Ba2SeTe (space group Pmmn), (010) surface, 16.9 Å film / SevenNet-0 (machine-learned potential) / surface formation energy 0.19 J/m^2
URuB4 (space group Cmmm), (010) surface, 4.7 Å film / PET-MAD-S 1.6 (machine-learned potential) / surface formation energy 2.92 J/m^2
La2Pd3Zn6 (space group P-62m), (10-10) surface, 13.2 Å film / HSE06 (remark: doubtful: it includes the strain energy of another functional's geometry) / surface formation energy 1.05 J/m^2
Pb6S2SeTe3 (space group C2/m), (010) surface, 13.2 Å film / PET-MAD-S 1.6 (machine-learned potential) / surface formation energy 0.28 J/m^2